DFT results

At the DFT (PBEsol) level, Ag adatom on Ag(1 ML)/Mo(110), pseudomorphic (remark: the same calculation in r2SCAN+rVV10 missed its lab check on metal adatoms; the clean slab's structure differs between functionals; the added element's arrangement is assumed) shows an adsorption energy from the free atom (negative if bound) of -2.524 eV.
According to r²SCAN+rVV10, Al-doped polar orthorhombic Hf₀.₅Zr₀.₅O₂ (Pca2₁) with Al on 6.25% of cation sites and charge-compensating vacancies on 1.56% of O sites ((001) layer, +2% biaxial strain, one quasi-random Hf₁₅Zr₁₅Al₂O₆₃ structure, lowest polarization-inversion path found with no constraint on the path, 32 formula units) (remark: not checked against measurements; the path passes a structure below both polar states; its saddle is one of uniform reversal) has a switching barrier of 31.2 meV per formula unit.
According to rev-vdW-DF2, CH3NCH adsorbed on Si-terminated NbSi2(10-12) has a net Bader charge on the adsorbate of -1.46 e, a work function change on adsorption (one adsorbate per 1.53 nm²) of -0.44 eV and a highest harmonic wavenumber of the adsorbate of 3017 cm-1.
According to r²SCAN+rVV10, SiMe3(NMe2) adsorbed on Ru(0001), with a full layer of H in fcc hollows (non-dissociative adsorption, θ = 0.99 nm⁻²) has a net Bader charge on the adsorbate of 0.04 e and a work function change on adsorption of -0.53 eV.